Simulation summary

According to r²SCAN+rVV10, hexagonal AgRbBrF (space group P$\bar{6}$m2) has a calculated minimum direct band gap of 2.26 eV.
According to HSE06, monoclinic Pu$_2$NpRb$_3$Te$_6$ (space group C2/m) has a calculated minimum direct band gap of 2.02 eV.
At the HSE06 level, trigonal CeAgNaCl$_6$ (space group P$\bar{3}$1c) shows a calculated minimum direct band gap of 2.11 eV, a calculated fundamental gap including spin–orbit effects of 1.95 eV and a calculated E$_g$^dir (with SOC) of 1.95 eV.
According to HSE06, Gd2W2O9 (space group Cmcm) has a calculated minimum direct band gap of 3.64 eV and a calculated fundamental gap including spin–orbit effects of 3.49 eV.
At the r2SCAN level, rhombohedral BaGeI$_6$O$_{18}$ (space group R3) shows a calculated minimum direct band gap of 3.69 eV and a calculated fundamental gap including spin–orbit effects of 3.54 eV.
According to r²SCAN+rVV10, triclinic C$_9$H$_{11}$NOS (space group P$\bar{1}$) has a calculated minimum direct band gap of 3.12 eV.
According to HSE06, rhombohedral WSrF$_6$ (space group R$\bar{3}$) has a calculated minimum direct band gap of 2.17 eV.
At the HSE06 level, tetragonal SrRaCl$_4$ (space group P4/mmm) shows a calculated minimum direct band gap of 6.39 eV, a calculated fundamental gap including spin–orbit effects of 6.33 eV and a calculated E$_g$^dir (with SOC) of 6.39 eV.